Computed values

hybrid DFT (HSE06) run on o-HfO₂ in Pca2₁, C–C complex (CO–CO), charge -1, spin 1/2, on the O site with 4 Hf at a mean 2.18 Å and the O site with 4 Hf at a mean 2.18 Å, about C1 symmetry, nucleus: O with 4 Hf at 2.12 to 2.22 Å, 2.83 Å from the atom with the most spin (remark: the electron may be partly the host's own) finished: oxygen-17 hyperfine interaction tensor eigenvalue closest to zero = -4.73 MHz, intermediate-magnitude principal value of the ¹⁷O hyperfine tensor = -4.85 MHz, ¹⁷O principal hyperfine coupling constant (largest in magnitude) = -9.63 MHz, core contribution to the ¹⁷O Fermi contact term = 1.02 MHz
hybrid DFT (HSE06) run on θ-Al2O3 in C2/m, Ga on Al's site next to a vacancy of O, charge +1, spin 1/2, on the Al site with 4 O at a mean 1.77 Å and the O site with 3 Al at a mean 1.83 Å, about Cs symmetry, nucleus: O with 1 Ga at 1.87 Å and 3 Al at 1.92 to 1.97 Å, 1.87 Å from the atom with the most spin (remark: this charge is never the stable one) finished: oxygen-17 hyperfine interaction tensor eigenvalue closest to zero = -14.5 MHz, intermediate-magnitude principal value of the ¹⁷O hyperfine tensor = -14.6 MHz, ¹⁷O principal hyperfine coupling constant (largest in magnitude) = -32.9 MHz, core contribution to the ¹⁷O Fermi contact term = 4.54 MHz